DFT results

1. BCl3 adsorbed on Si0.5Ge0.5(100)-(2×1), with one Cl on each dimer atom, coverage 0.82 per nm², intact: r2SCAN+rVV10 (remark: one random arrangement of the alloy) shortest adsorbate-surface B(ads)···Cl(surf) contact (non-bonded) 3.29 Å, maximum adsorption-induced B–Cl bond length change 0.004 Å